Simulation summary

1. Li4Mg2PbSn [R-3m], +3% uniaxial strain along [0001]: r2SCAN electronic density of states near the Fermi level (within about 0.2 eV) 0.210 states/eV per atom, ΔE vs. the undeformed cell 4.847 meV per atom, stress along the uniaxial loading direction (positive for tension) 2.618 GPa
2. C1 Hf6 N5 [#12]: PET-OMAD-S (machine-learned potential) volume 11.5 Å³ per atom
3. Ge1 Hf1 O4 [#216]: PBEsol lowest optical phonon frequency at Γ (imaginary shown as negative) 37.89 cm⁻¹, average high-frequency dielectric constant 2.298, static refractive index n(0) averaged over directions 1.516, birefringence (ne − no) 0.000
4. Mg3 S1 Se1 Te1 [#156], at 2 GPa: GW (G0W0@PBE) theoretical bandgap 2.67 eV
5. As1 F6 Rb1 [#148], uniaxially strained by -2.4% along [0001]: HSE06@PBE theoretical bandgap 7.55 eV
6. Al2 Ga1 In1 O6 [#146], uniaxially strained by +1% along [0001]: r2SCAN+D3(BJ) ΔE vs. the undeformed cell 0.940 meV per atom, stress along the uniaxial loading direction (positive for tension) 3.115 GPa
7. rorisite (CaFCl), +3.6% equibiaxial strain in (100): AM05 ΔE vs. the undeformed cell 12.20 meV per atom, mean biaxial stress (tension positive) 2.945 GPa
8. Pd3 Rb2 Te4 [#70]: MACE-MPA-0 (machine-learned potential) volume 32.0 Å³ per atom
9. Ge1 Sb2 Se4 [#119]: SevenNet-l3i5 (machine-learned potential) ΔHf -0.18 eV/atom
10. Ca1 Cd1 O2 [#115]: PBE (remark: doubtful) hole effective mass mh* harmonically averaged over directions 2.194 mₑ
11. N5 Ti3 V2 [#166]: AM05 (remark: doubtful) electronic density of states near the Fermi level (within about 0.2 eV) 0.516 states/eV per atom
12. Co1 Hf1 Pt2 Si4 [#6]: PBEsol electronic density of states near the Fermi level (within about 0.2 eV) 0.428 states/eV per atom